Crystal, Case, Method, Attractive force drawing Mo back to the surface after 104.78 fs [eV/Å], Attractive force drawing Mo back to the surface after 131.78 fs [eV/Å], Attractive force drawing Mo back to the surface after 164.77 fs [eV/Å], Attractive force drawing Mo back to the surface after 203.77 fs [eV/Å]
"Mo(110) covered by a half-monolayer O adlayer in threefold hollows, (2×1) periodicity", "recoil ejection of Mo from the surface, kick along the outward normal to Mo, 10 Mo-Mo and 2 Mo-O bonds to the surface, 1.12 Å below the highest atom, 1.12 nm² cell at 0 K, one trajectory at 11.75 eV recoil", r²SCAN molecular dynamics, 1.67, 1.18, 0.55, 0.16